Formula; Space group; Method; Result
Cs₂TeI₆; #225; DFT-PBE; "shear modulus (Hill average) 3.67 GPa; Young's modulus (Hill average) 9.38 GPa; elastic constant C11 10.72 GPa; elastic constant C12 5.26 GPa; elastic constant C44 4.47 GPa"
MnFeNi₆ intermetallic; #25; DFT-PBEsol; volume 10.7 Å³/atom